First-principles data

Compound  Space group  Case  Theory  Remark  Result
Au<sub>2</sub>Ni<sub>2</sub>In<sub>2</sub>BiSb  Pm  at the lattice parameters of Co<sub>2</sub>Ni<sub>2</sub>In<sub>2</sub>BiSb  r2SCAN  -  mean NN distance 2.539 Å; mean distance between the gold site and the 8 closest atoms 2.629 Å
CoPd<sub>4</sub>Ga<sub>5</sub>  P4/mmm  at the lattice parameters of CoPd<sub>4</sub>Al<sub>5</sub>  PBEsol  -  mean NN distance 2.585 Å; average distance from the Ga site to its first coordination shell 2.685 Å
Y<sub>3</sub>GeN  Pm-3m  at the lattice parameters of La<sub>3</sub>GeN  PBEsol  -  mean NN distance 2.687 Å; mean distance between the yttrium site and the 2 closest atoms 2.482 Å
Te<sub>3</sub>P<sub>4</sub>  R-3m  at the lattice parameters of Te<sub>3</sub>As<sub>4</sub>  r2SCAN+D3(BJ)  -  mean NN distance 2.698 Å; average distance from the P site to its first coordination shell 2.715 Å
MgAu<sub>4</sub>As<sub>2</sub>  P4<sub>2</sub>/mnm  at the lattice parameters of MgAu<sub>4</sub>P<sub>2</sub>  PBEsol  -  mean NN distance 2.482 Å; mean distance between the arsenic site and the 7 closest atoms 2.560 Å
In<sub>3</sub>CuO  P4/mbm  at the lattice parameters of Sc<sub>3</sub>CuO  r2SCAN  -  mean NN distance 2.313 Å; mean distance between the indium site and the 2 closest atoms 2.247 Å
Pd<sub>6</sub>NiAg  P4/mmm  under uniaxial strain of +1% in the [001] direction, other dimensions fixed  PBEsol  -  mean NN distance 2.691 Å; distance from nickel to the closest atom in its first coordination shell 2.677 Å; maximum first-shell bond length around nickel 2.730 Å
RbAuF<sub>6</sub>  R-3  +0.5% biaxial strain parallel to (0001)  HSE06  doubtful: two programs disagree under PBEsol  mean NN distance 2.048 Å
K2CaBr4  I4/mmm  on the lattice of Rb2CaBr4  HSE06  -  mean NN distance 2.990 Å; mean distance between the potassium site and the 9 closest atoms 3.839 Å
GeWSSe<sub>3</sub>  Pm  at the lattice parameters of SnWSSe<sub>3</sub>  r2SCAN+rVV10  -  mean NN distance 2.422 Å; mean distance between the germanium site and the 6 closest atoms 2.666 Å
AgYS<sub>2</sub>O<sub>8</sub>  C2/m  at the lattice parameters of AgInS<sub>2</sub>O<sub>8</sub>  r2SCAN  -  mean NN distance 1.608 Å; mean distance between the yttrium site and the 6 closest atoms 2.235 Å
SnSi4  I-4m2  +2% biaxial strain in the (001) plane, other dimensions held  r2SCAN  -  mean NN distance 2.454 Å; distance from tin to the closest atom in its first coordination shell 2.583 Å; maximum first-shell bond length around tin 2.584 Å
Mn2GeSn  P4/mmm  on the lattice of Mn2GeAl  PBEsol  -  mean NN distance 2.468 Å; mean distance between the tin site and the 14 closest atoms 2.725 Å
CrFe<sub>5</sub>Al<sub>4</sub>  P4/mmm  under uniaxial strain of +2.25% in the [001] direction, other dimensions fixed  PBEsol  -  mean NN distance 2.445 Å; distance from aluminum to the closest atom in its first coordination shell 2.460 Å; maximum first-shell bond length around aluminum 2.915 Å
CuAgSi4As6  Cm  on the lattice of CuAgSi4P6  PBEsol  doubtful: a control may not isolate what it is meant to, or may not be quite as described  mean NN distance 2.272 Å; mean distance between the arsenic site and the 4 closest atoms 2.314 Å
SrCaV2O7  C2  on the lattice of CaCdV2O7  HSE06  -  mean NN distance 1.795 Å; mean distance between the strontium site and the 6 closest atoms 2.449 Å